DFT results

Within r2SCAN, Ba2BiPO6 in Fm-3m is found to have an elastic Debye temperature of 442.8 K.